{"compound": "the second transition state in the aqueous cleavage of the Si-H bond of Si(SiH3)(PH2)(OH)-H (a cluster model of silicon with phosphorus) by HF", "system": "3 further explicit waters, etchant at 1 mol/L, associative path; at this point: Si-H breaks and H transfer", "method": "ωB97M-V/SMD//B3LYP-D4", "Wiberg bond index of the Si–H bond to the leaving group": 0.35, "IAO partial charge of the central Si [e]": 1.13, "IAO charge on the leaving H [e]": -0.28}
{"compound": "step in which adsorbed NH₃ and adsorbed O react to give adsorbed NH₂ and adsorbed OH on Al/Ir-terminated IrAl(110)", "method": "rev-vdW-DF2", "remark": "the saddle has no imaginary mode on a rigid slab", "N-H separation at the saddle point for the dissociating bond [angstrom]": 1.71, "dTS(H-O), forming bond [angstrom]": 1.02, "net atomic Bader charges summed over the adsorbate in the transition state [e]": -1.39, "ZPE correction to Ea,fwd [eV]": -0.08}
{"compound": "thermal ALD of Ni2Si on Ni-terminated δ-Ni2Si(100) (axes b < a < c) from Ni(iPr-dad)2, then SiH4, then H2", "system": "doses: 10 Pa for 2 s then 100 Pa for 10 s then 100 Pa for 10 s, with 5 s purges, iPr-dad: 1,4-diisopropyl-1,4-diazabutadiene", "method": "a mean-field microkinetic model on optB88-vdW//rev-vdW-DF2 (worse than guessing on published processes)", "remark": "this model missed its lab check; growth from the precursor alone may be false; the model has no sink for the precursor's carbon, so any that stays limits growth; saturation is unsure, as dense layers rebuild the surface; self-limited growth, off the film's composition, with solid Si3N4 favoured", "net growth per cycle of nickel at a deposition temperature of 200 °C [atoms/nm²]": 1.9, "net growth per cycle of silicon at a deposition temperature of 200 °C [atoms/nm²]": 3.9}
{"compound": "bare W(110) versus amorphous Si₃N₄ with 4.3 NH₂ and 4.3 NH per nm²", "system": "initial uptake of tetrakis(dimethylamido)hafnium after the inhibitor trimethoxy(phenyl)silane (100 Pa; a full layer wherever it stays), precursor partial pressure 10 Pa", "method": "transition-state theory on rev-vdW-DF2//r2SCAN+rVV10 (no better than guessing on published processes)", "remark": "this method missed its lab check on sticking probabilities; first steps on ideal surfaces, not a film's selectivity; one patch of a glass that a learned potential made; the slab has a lower form; this approach missed its lab check on selectivity; uptake on W(110) may be too high", "log10 of the uptake rate ratio of W(110) to Si₃N₄ at 150 °C": -5.4, "log10 of the uptake rate ratio of W(110) to Si₃N₄ at 250 °C": -4.4, "log10 of the uptake rate ratio of W(110) to Si₃N₄ at 350 °C": -3.7}
{"compound": "fluorosilicate glass (SiOF) with 7% F (modelled as Si36F8O68)", "system": "one HCl molecule", "method": "r2SCAN on r2SCAN+rVV10 geometries", "remark": "not checked against measurements; the glass is a bond-switching model", "dissolution energy at the most favourable site (referenced to the free gas, negative for binding, 5-cell median) [eV]": -0.17}
{"compound": "adlayer of MoCp on Mo(111)", "system": "cell cross-section 1.55 nm^2", "method": "optB88-vdW//rev-vdW-DF2", "remark": "not checked against measurements; at best metastable in rev-vdW-DF2; a forced packing, past saturation; lies above a mixture of thinner and denser layers in rev-vdW-DF2", "E_form per adsorbate (mean, 5.2 nm⁻², reference states Mo(s), CH₄(g), H₂(g)) [eV]": 5.36}
{"compound": "amorphous Ga₂O₃ (a-Ga₂O₃)", "system": "Ga atom (bonded to 4 O; 3.80 Å from the defect) at an O vacancy holding two H (charge +2; as one H on metal and a hydroxyl; the missing O was bonded to 3 Ga; nearest metals Ga at 1.8 Å, Ga at 1.9 Å, Ga at 2.2 Å, Ga at 2.8 Å and Ga at 2.9 Å)", "method": "DFT (r2SCAN)", "remark": "such values missed their lab check; a learned potential made the glass", "gallium-71 quadrupolar coupling C_Q [MHz]": -16.5, "electric-field-gradient (EFG) asymmetry η": 0.39}
{"compound": "low-density amorphous InGaZnO₄ (4.75 g/cm³)", "system": "O atom (bonded to 1 In, 1 Ga and 1 Zn; 2.58 Å from the defect) at interstitial H (charge -1; as a hydroxyl; nearest metals Zn at 2.5 Å, In at 2.6 Å, Zn at 2.6 Å, In at 3.0 Å and Zn at 3.0 Å)", "method": "LAK on r2SCAN geometries", "remark": "such values missed their lab check; a learned potential made the glass; it may ionize in a larger cell; metals trap two of the electrons, and in HSE06 such forms are almost never as stable as charge +1", "electric quadrupole coupling constant C_Q of the O-17 nucleus [MHz]": 4.27}
{"compound": "VO(OiPr)3 adsorbed on α-cristobalite SiO2(101) with 4.9 single silanols per nm²", "system": "molecular adsorbate, areal density 0.61 nm⁻²", "method": "rev-vdW-DF2//r2SCAN+rVV10", "remark": "the same calculation in r2SCAN+rVV10 missed its lab check", "ΔE_ads (negative means binding) [eV]": -1.24}
{"compound": "La-doped wurtzite AlN with La on 16.7% of cation sites", "system": "(0001) film under -3% biaxial strain, one quasirandom Al₄₀La₈N₄₈ supercell, lowest of the unconstrained polarization-reversal paths found, 48 f.u. reversed", "method": "DFT (r2SCAN)", "remark": "not checked against measurements", "ferroelectric switching energy barrier [meV per formula unit]": 49.2}
{"compound": "cubic boron arsenide", "system": "iron substitutional on boron, charge state q = 0, spin S = 1/2", "method": "PBEsol (partly with r2SCAN force constants) + T-matrix", "remark": "not checked against measurements; leaves out scattering by the defect's spin or reorientation; rough, as its spin state depends on the k-points", "phonon-scattering resonance frequency f_res [THz]": 1.7}
{"compound": "amorphous In-Ga-O with In:Ga = 1:5", "system": "O atom (bonded to 2 In and 2 Ga at 1.96 to 2.32 Å), non-defective cell, melt-quench realization 1", "method": "HSE06 on r2SCAN geometries", "remark": "such values missed their lab check; a learned potential made the glass", "electric quadrupole coupling constant C_Q of the O-17 nucleus [MHz]": 1.31}
{"compound": "interstitial C at the asymmetric 86° grain boundary (8 -9 1 5)/(4 -3 -1 -15) in hcp Ru", "system": "site ranked 17 of 84 from the most stable by a learned potential, 0.97 solute atoms per nm²", "method": "PBEsol + Landauer transport", "remark": "the same calculation in r2SCAN missed its lab check on pure metals' clean boundaries", "impurity-induced excess boundary resistance (resistance × area) [fΩ m²]": -0.015, "specific resistance (resistance × area) [fΩ m²]": 0.800, "mean electron reflectivity seen from the (8 9̄ 1 5) grain [%]": 53.7, "mean electron reflectivity seen from the (4 3̄ 1̄ 1̄5) grain [%]": 59.6, "area-normalized Landauer conductance [×10¹⁵ S/m²]": 0.7077}
{"compound": "B₄C (boron carbide)", "space_group": "Cm, #8", "system": "silicon substitutional on carbon, site 2a, first shell 6 × B at 1.74 Å on average, μi = μi(elemental)", "method": "rev-vdW-DF2 with HSE06 band edges", "remark": "not checked against measurements", "formation energy for EF in the middle of the band gap [eV]": 1.44, "stable charge state q at midgap EF [e]": 0.00}
{"compound": "H-covered 4H-SiC(000-1)", "system": "reaction CH3(g) + H* → CH4(g) (abstraction by a radical) at a surface C atom, 0.98 nm² cell", "method": "r2SCAN+rVV10", "TS distance between the C and H atoms that become bonded [angstrom]": 1.42, "R(C-H) in the transition-state geometry, bond broken [angstrom]": 1.28, "lower bound on ν_imag at the transition state [1/cm]": 1317}
{"compound": "surface reaction H₂O(ads) + I(ads) → HI(ads) + OH(ads) on Si-terminated PtSi(011) (lattice parameters b < a < c)", "method": "rev-vdW-DF2", "remark": "this method missed its lab check", "activation barrier from reactants adsorbed at infinite separation [eV]": 0.42}
{"compound": "gas-phase DEA channel CF₃CF=CHF + e⁻ → CF₃CFCF⁻ + H", "system": "parent molecule: (Z)-1,2,3,3,3-pentafluoropropene", "method": "PBE0-D3(BJ)//ωB97X-D3(BJ)", "remark": "not checked against measurements", "0 K thermochemical limit for the reaction [eV]": 2.24}
{"compound": "additional sodium atom in the amorphous Al₂SiO₅ matrix", "system": "net charge +1, Fermi energy at midgap, cell average over ground-state sites", "method": "PBEsol on r2SCAN geometries", "remark": "not checked against measurements; a learned potential made the glass", "solution energy relative to bulk Na [eV]": -2.23, "solution energy referenced to the isolated Na atom [eV]": -3.38}
{"compound": "near-interface V_O at the 4H-SiC(112̄0)/SiO₂ interface", "system": "d = 4.0 Å from interface 2 into a-SiO₂, local coordination 2 × Si", "method": "hybrid DFT (HSE06)", "remark": "one site in one model; not converged with the cell's size; this method missed its lab check; includes rebonding", "ΔQ = (Σ mi ΔR_i²)^½ between charge states +2 and 0 [amu^½ Å]": 17.1}
{"compound": "o-hafnium oxide", "space_group": "Pca2₁, #29", "system": "oxygen divacancy (V_O–V_O), charge -1, spin 1/2, on the O site with 4 Hf at a mean 2.18 Å and the O site with 4 Hf at a mean 2.18 Å, about C1 symmetry, nucleus: O with 3 Hf at 2.02 to 2.16 Å, 3.59 Å from the atom with the most spin", "method": "hybrid DFT (HSE06)", "remark": "this charge is never the stable one; the electron may be partly the host's own", "¹⁷O Fermi contact term [MHz]": -12.3, "oxygen-17 anisotropic hyperfine constant b, defined by A∥ = a + 2b [MHz]": -2.97, "¹⁷O quadrupolar coupling constant CQ [MHz]": 1.92, "EFG asymmetry (Vxx − Vyy)/Vzz": 0.46, "site spin magnetisation (Voronoi-cell integration) [electrons]": 0.042, "s-orbital spin population in the atom's PAW sphere [electrons]": 0.001}
{"compound": "oxygen vacancy near the a-Al₂O₃/a-SiO₂ interface", "system": "d = 1.7 Å from interface 1 into a-SiO₂, local coordination 2 × Si", "method": "hybrid DFT (HSE06)", "remark": "one site in one model; a metastable level; this method missed its lab check", "E(+1/0) − EV, with EV of amorphous Al₂O₃ [eV]": 2.33, "(+1/0) charge transition level below the CBM of amorphous Al₂O₃ [eV]": 3.10, "E(+1/0) − EV, with EV of amorphous SiO₂ [eV]": 2.85, "(+1/0) charge transition level below the CBM of amorphous SiO₂ [eV]": 4.62}
{"compound": "gas-phase dissociative ionization e⁻ + InCl2(NMe2) → InCl2⁺ + NMe2 + 2 e⁻", "method": "CCSD(T)//ωB97X-D3(BJ)", "remark": "not checked against measurements", "0 K thermochemical limit for the reaction [eV]": 10.60}
{"compound": "beta-silicon nitride", "system": "germanium substitutional on silicon, charge -1, spin 1/2, about Cs symmetry, nucleus: Si with 4 N at 1.70 to 1.75 Å, 3.15 Å from the atom with the most spin", "method": "r2SCAN on HSE06 geometries", "remark": "this charge is never the stable one; the isotropic part lacks core polarization", "isotropic hyperfine interaction with the ²⁹Si nucleus [MHz]": -23.2, "anisotropic ²⁹Si hyperfine constant b (A∥ = a + 2b) [MHz]": -1.18}
{"compound": "gas-phase dissociative electron attachment e⁻ + Ru(acac)3 → Ru(acac)2⁻ + acac", "system": "acac: acetylacetonato", "method": "r2SCAN-D4//ωB97X-D3(BJ)", "remark": "not checked against measurements", "0 K thermochemical limit for the reaction [eV]": 2.25}
{"compound": "amorphous Al₂O₃ surface with an OH density of 7.2 nm⁻²", "system": "reaction [C5H7O2]* + Mo(MeCp)(CO)2(NO) → [C5H7O2]Mo(MeCp)(CO)(NO)* + CO (Mo(MeCp)(CO)2(NO) = dicarbonyl(methylcyclopentadienyl)(nitrosyl)molybdenum) at a full inhibitor layer of acetylacetone (enol) (bound by Hacac + OH* → C5H7O2* + H2O; 3.6 per nm²), less one molecule per cell,, simulation cell cross-section 1.11 nm²", "method": "optB88-vdW//r2SCAN+rVV10", "remark": "not checked against measurements; one patch of a glass that a learned potential made; the slab has a lower form", "E(adsorbed products) − E(separated reactants) [eV]": 1.20, "ΔE, separated reactants → separated products [eV]": 1.26}
{"compound": "gas-phase dissociative electron attachment e⁻ + RhCp(CO)(N2) → Rh(CO)(N2) + Cp⁻", "method": "ωB97M-V//ωB97X-D3(BJ)", "remark": "not checked against measurements", "0 K thermochemical limit for the reaction [eV]": 1.28}
{"compound": "aqueous-phase [Co(C₂H₈N₂)₂(H₂O)₂]2+", "system": "octahedral, quartet, ligand bound by 4 amine N; ligand, in any protonation state: ethylenediamine", "method": "B3LYP-D4/C-PCM with no outer waters", "r(O–H) for the most positive H [angstrom]": 0.970, "zero-point energy correction [kJ mol⁻¹]": 731.1, "coordination number of Co": 6}
{"compound": "the gas-phase reaction BCl3 → BCl2 + Cl", "method": "r2SCAN+rVV10//PBE0-D3(BJ)", "remark": "not checked against measurements", "ΔrH(298 K) [kJ mol⁻¹]": 482.1}
{"compound": "the reaction OC(O)CC(O)CF2O* → OC(O)CC(O)CFO* + F* on Cu(111)", "method": "r2SCAN+rVV10//rev-vdW-DF2", "remark": "the same calculation in rev-vdW-DF2 missed its lab check", "activation energy from the adsorbed reactant [eV]": 0.14}
{"compound": "a shorted capacitor of polar (Pca21) ZrO2 (001) between V-ended VN(111) electrodes", "system": "8 cation planes thick, rock-salt VN strained to fit the film, abrupt single-domain model, polarization counted from cubic fluorite", "method": "PBEsol on r2SCAN+rVV10 geometries", "remark": "the same calculation in HSE06 missed its lab check; the electrode is strained by up to 5.0%", "electron SBH at the interface on the tail side of the polarization vector [eV]": 0.99, "φBn at the interface where P points from the film into the electrode [eV]": 1.18, "depth of the valence-band maximum below the electrode Fermi level (P away from the interface) [eV]": 2.87, "EF − EV at the interface that the polarisation points towards [eV]": 2.67}
{"compound": "AlBrCl₂ on the mixed aluminum/scandium-terminated Al₃Sc (111) surface", "method": "optB88-vdW//rev-vdW-DF2", "remark": "the same calculation in rev-vdW-DF2 missed its lab check on binding energies", "harmonic ΔG_ads at 200 °C, 10 Pa [eV]": -0.73, "harmonic ΔG_ads at 300 °C, 10 Pa [eV]": -0.48, "harmonic ΔG_ads at 400 °C, 10 Pa [eV]": -0.24}
{"compound": "Si₄O₅N₂/Si(001) interface", "system": "added S atom (bonded to 2 Si at 2.12 Å with an angle of 102°; 4.8 Å into the amorphous Si4O5N2 from the interface) at an N dangling bond (backed by two Si) with S in place of the N (charge 0; 4.8 Å into the amorphous Si4O5N2 from the interface) in a stack", "method": "r2SCAN ΔSCF on HSE06 geometries", "remark": "atoms' shifts narrowly missed their lab check; one small model of the interface", "XPS binding energy of S 2p3/2 from the silicon valence-band edge, calibrated to a single measured peak [eV]": 162.53}